Computed values

With r2SCAN+rVV10, we obtain for Li2HgTe2 [I-42d, No. 122] a magnetic moment of 0.0 μ_B/atom.

Calculations on GaGe2Sb [I-42d, No. 122] with G0W0@HSE06 with spin-orbit coupling yield a signed inversion gap at the G0W0 level (negative when bands are inverted) of 0.32 eV, a classification margin from one-shot GW of 0.32 eV and a lasting inversion energy E_inv at the G_0W_0 level of 0.32 eV.

With r2SCAN, we obtain for Ta24Os5Au3 [C222] an average volume per atom of 17 Å3/atom.

With r2SCAN+rVV10, we obtain for Ge2Se5 [I41cd, No. 110] an E_form of -0.3 eV per atom.